Computed values

CH3Br adsorbed on Si-terminated C49-TiSi2(021) (axes a < c < b) by detailed balance with unit sticking on rev-vdW-DF2 (remark: this method missed its lab check on binding energies) => log10 of the desorption rate constant in s⁻¹ (200 °C) 11.6, log10 of the desorption rate constant in s⁻¹ (300 °C) 12.1, log10 of the desorption rate constant in s⁻¹ (400 °C) 12.5
adsorbed CO on Mo(111) by detailed balance with unit sticking on optB88-vdW//rev-vdW-DF2 (remark: the same calculation in rev-vdW-DF2 missed its lab check on binding energies) => log10 of the desorption rate constant in s⁻¹ (200 °C) -3.8, log10 of the desorption rate constant in s⁻¹ (300 °C) -0.3, log10 of the desorption rate constant in s⁻¹ (400 °C) 2.1
SiH2Br2 adsorbed on Si-terminated hexagonal MoSi2(10-11) by detailed balance with unit sticking on optB88-vdW//rev-vdW-DF2 (remark: the same calculation in rev-vdW-DF2 missed its lab check on binding energies) => log10 of the desorption rate constant in s⁻¹ (200 °C) 10.7, log10 of the desorption rate constant in s⁻¹ (300 °C) 11.6, log10 of the desorption rate constant in s⁻¹ (400 °C) 12.2
adsorbed CH₂NH on Ru(101̄5) by detailed balance with unit sticking on rev-vdW-DF2 (remark: this method missed its lab check on binding energies) => log10 of the desorption rate constant in s⁻¹ (200 °C) -7.0, log10 of the desorption rate constant in s⁻¹ (300 °C) -2.8, log10 of the desorption rate constant in s⁻¹ (400 °C) 0.1